Simulation summary

compound  space group  theory  energy of mixing from Li2MgGeS4 and Li2MgGeSe4 in the I-4 structure [meV/atom]
Li$_2$MgGeSeS$_3$  P1  HSE06  3.334